Compound  Symmetry  Case  Method  Result
BaSiTeO6  P312  -  r2SCAN  formation energy -2.3 eV/atom
Cu3AsTe4  I-42m  -  the RPA on formation and cohesion (on r²SCAN's orbitals)  formation energy by the RPA -0.06 eV per atom; cohesive energy by the RPA 2.74 eV per atom
Mg3TeSe2  Cc  -  r²SCAN+rVV10  formation energy -1.3 eV/atom
HfTi5N5  Cm  -  r2SCAN  magnetic moment 0.0 μB/atom
ScPtP  P-6m2  -  r2SCAN  magnetic moment 0.0 μB/atom
Ta11V4  P42/mnm  -  r2SCAN  calculated band gap 0.0 eV
Sb2F7  P2_1/m  missing F atom  the study of a defect in DD-RSH-CAM (on r²SCAN+rVV10's structures)  defect's acceptor level by DD-RSH-CAM, above the valence-band top 4.97 eV; distance of the F vacancy's deepest level from a band edge, by DD-RSH-CAM 2.72 eV; F vacancy's donor level below the conduction-band bottom, by DD-RSH-CAM 2.72 eV
hexagonal lanthanum oxysulfide  -  -  r2SCAN  magnetic moment 0.0 μB/atom